Computed values

| crystal | symmetry | case | method | remark | formation enthalpy [eV] |
|---|---|---|---|---|---|
| NbWSe₃Te | P3m1 | neutral v_Te, 24-atom simulation cell, with respect to the elemental phases | PET-MAD-S 1.6 (machine-learned potential) | doubtful: it includes the strain energy of another functional's geometry | 1.7 |
| Hf₂Ti₄C₃N₃ | P1 | neutral v_C (site 3 of 3), 24-atom simulation cell, with respect to the elemental phases | PBEsol | - | 1.1 |